DFT results

According to DFT-r2SCAN, Ag₃Cu₄ (I4/mmm, #139) (biaxially strained by -1% in the (001) plane) has a strain normal to the (001) plane of 1.766 %.
According to DFT-r2SCAN, Mg₂Hg₂ZnTe₅ (I4̄m2, #119) (biaxially strained by +2% in the (001) plane) has a strain normal to the (001) plane of -2.672 %.